Simulation summary

SnPd2K in R-3m, #166
functional: DFT-r2SCAN
net magnetic moment: 0.0 μB per atom